Q: What does DFT (r2SCAN) give for ordered W₀.₅Mo₀.₅SeTe (space group P3m1)?
A: The average electron effective mass is 0.47 m0.

Task: estimate the PBE+D3(BJ) result for tetragonal BaSnF₄ (-1.6% biaxial strain in the (001) plane).
Answer: average volume per atom 17.3 Å³/atom